Computed values

With r2SCAN, we obtain for an O vacancy near the interface of amorphous Al2O3 on amorphous SiO2 (4.1 Å into the amorphous Al2O3 from interface 2, at a site bonded to 3 Al) (remark: one site in one model; includes a wider rearrangement of the stack; not converged with the cell's size; an unsure charge correction; a lower structure may be missing; the same calculation in HSE06 missed its lab check) a transition level above valence band of amorphous Al2O3 (+2/0) of 3.44 eV.
Calculations on V_O near the a-Al2O3/a-In3GaZn2O8 interface (2.1 Å into the amorphous Al2O3 from interface 2, at a site bonded to 2 Al) with HSE06 (remark: one site in one model; one charge is only metastable; not converged with the cell's size; a lower structure may be missing; this method missed its lab check) yield a transition level above valence band of amorphous Al2O3 (+2/0) of 3.57 eV and a transition level below conduction band of amorphous Al2O3 (+2/0) of 1.87 eV.